hexagonal Cu4Zn [P-6m2, no. 187], Fe substitutional on Cu (FeCu) (site 4 of 5), 12.5% Fe
functional: PBEsol
DOS spin polarization near EF: -23.45 %

(111) L12 Ni3Fe surface [Pm-3m, no. 221], 8.1 Å film
functional: PBEsol
remark: doubtful
DOS spin polarization near EF: -64.86 %

(111) Cu3Au-type PtNi3 surface, 10.6 Å film
functional: PBEsol
DOS spin polarization near EF: -71.42 %
max. atomic spin moment ms: 0.799 μ_B

cubic Ni3O4 [Fd-3m, no. 227], Mn substitutional on Ni (MnNi) (4-fold site), 1 in 12
functional: PBEsol
remark: doubtful: the average over energy may be far from the value at the Fermi level itself, and can even change the other way
DOS spin polarization near EF: -53.34 %

tetragonal PdNi3 [P4/mmm, no. 123]
functional: r2SCAN
remark: doubtful: the average over energy may be far from the value at the Fermi level itself, and can even change the other way
DOS spin polarization near EF: -73.54 %

L12 MnPt3 [Pm-3m], (111) surface, 11.2 Å film
functional: PBEsol
DOS spin polarization near EF: 9.53 %
max. atomic spin moment ms: 3.910 μ_B

CeRuPO [P4/nmm], (100) surface, 4.0 Å film
functional: PBEsol
DOS spin polarization near EF: 31.89 %
max. atomic spin moment ms: 0.304 μ_B

monoclinic Fe2CoNi2 [Cm, no. 8]
functional: PBE
DOS spin polarization near EF: -56.20 %
max. atomic spin moment ms: 2.664 μ_B

(110) cubic NiAg surface [Pm-3m, no. 221], 8.5 Å film
functional: PBEsol
remark: doubtful
DOS spin polarization near EF: -73.25 %

MnNiP [Pnma], (010) surface, 5.2 Å film
functional: PBE
DOS spin polarization near EF: -12.13 %
max. atomic spin moment ms: 3.336 μ_B

CoFe, slab model of the (100) surface, about 8 Å thick, with Pt for the outermost Fe
functional: PBE
remark: doubtful
DOS spin polarization near EF: -63.18 %

titanium dioxide, slab model of the (110) surface, about 12 Å thick, with Se for the outermost O
functional: PBEsol
remark: doubtful
DOS spin polarization near EF: 23.81 %

(110) cubic MnPd2Li surface [Fm-3m, no. 225], 8.5 Å film
functional: r2SCAN
DOS spin polarization near EF: -15.87 %
max. atomic spin moment ms: 4.214 μ_B

Co2CrSi [Fm-3m]
functional: r2SCAN
remark: doubtful: the average over energy may be far from the value at the Fermi level itself, and can even change the other way
DOS spin polarization near EF: 98.17 %

(11-20) hexagonal CoCu surface [P-6m2, no. 187], 8.6 Å film
functional: PBE
remark: doubtful
DOS spin polarization near EF: -68.13 %

alpha-ferric oxide, P substitutional on O (PO), 16.7% P
functional: PBEsol
DOS spin polarization near EF: -43.86 %
net spin magnetization integrated over the cell: 8.935 μ_B
max. atomic spin moment ms: 2.909 μ_B